Simulation summary

| crystal | symmetry | case | theory | remark | result | measured |
|---|---|---|---|---|---|---|
| (1 1 0) rock-salt BaO surface | - | 6.0 Å slab | PBE+D4 | - | ionization potential 2.49 eV | BaO (Fm-3m): ionisation energy 5 eV (photoemission threshold) |
| (11-20) rhombohedral In5N2P3 surface | R3m | 3.9 Å slab | PBEsol | - | theoretical band gap 1.56 eV | - |
| orthorhombic MgHf2O5 | Cmcm | - | PBE | - | elastic Debye temperature 424.5 K | - |
| w-BN | P63mc | - | revTPSS | doubtful: it includes the strain energy of another functional's geometry | formation energy -1.18 eV per atom | formation enthalpy -262 kJ/mol (w-BN (wurtzitic), 298 K, derived from measured w-BN to h-BN transformation enthalpy, differential scanning calorimetry) |
| (1 1 0) rock-salt HfC surface | Fm-3m | 6.5 Å slab | LDA | doubtful | density of states at the Fermi level 0.292 states/eV per atom | - |
| YMn6Sn6 | P6/mmm | - | TPSS | - | net magnetic moment 0.99 μB per atom | - |
| Si2GeSn | P3m1 | Ga substituting for Si (next to 3 Si and 1 Sn), 25% Ga | PBE | - | density of states within about 0.4 eV of the Fermi level 0.226 states/eV per atom | - |
| monoclinic Si3Ge3N8 | Pm | C(N) center (site 5 of 8), doped with 6.25% carbon | PBE+D3 | - | net spin moment of the cell 1 μB; largest spin moment on one atom 0.849 μB | - |
| fcc Pd | - | neutral Vac(Pd) center, relative to the pure elements, supercell of 27 atoms | AM05 | doubtful: it includes the strain energy of another functional's geometry | formation energy 1.72 eV | Pd (fcc, Fm-3m): vacancy formation energy 1.85 eV |
| ZnSiN2 | R3m | - | PBE | - | volume 10.8 Å³ per atom | - |
| MoAl5 | P6322 | (10-10) surface, 4.2 Å film | r2SCAN | - | mean distance to the nearest neighbour 2.623 Å; distance between the film's outermost nuclei 2.942 Å; shortest distance between two atoms 2.592 Å | - |
| rutile HfO2 | P4_2/mnm | N(O) center, doped with 25% nitrogen | PBEsol | - | lattice constant a 4.892 Å; lattice constant c 3.232 Å; mean distance from the doped site to its 3 nearest neighbours 2.162 Å; change in volume per atom 3.236 % | - |
| (1 0 1) TlSe-type TlInSe2 surface | - | 7.8 Å slab | HSE06@PBE | - | electron affinity 3.41 eV | - |
| trigonal MgHg3S2O2 | P3m1 | - | r2SCAN+D4 | doubtful: the cell and its end members may not have kept one structure | energy of mixing from MgHg3O4 and MgHg3S4 in the P3m1 structure 86.68 meV/atom | - |
| rock-salt SiC | Fm-3m | B substituting for C, 1 in 27 | PBEsol | - | density of states within about 0.4 eV of the Fermi level 0.152 states/eV per atom | - |
| (11-20) rhombohedral B2CS surface | R3m | 7.2 Å slab | PBEsol | - | ionization potential 4.77 eV | - |